Calculated properties

Formula	System	Method	Remark	Open-circuit longitudinal sound velocity along the c axis [km s⁻¹]
wurtzite AlN with Sr on 12.5% of the cation sites and Sn on 12.5% of the cation sites	stress-free, one quasi-random Al36Sr6Sn6N48 cell	DFT-LDA	-	8.41
wurtzite AlN with In on 16.7% of the cation sites	(0001) film at +1% biaxial strain, one quasi-random Al40In8N48 cell	r2SCAN+rVV10	not checked against measurements	9.41